TM run on In2O3(11-20) surface [No. 148], 11.1 Å thick film (remark: doubtful: it includes the strain energy of another functional's geometry) finished: γ_surf = 1.37 J/m2